DFT results

PBE predicts that monoclinic Fe6ZnGa [P2/m, #10] has a mean distance from the Ga site to its 14 nearest neighbours of 2.700 Å.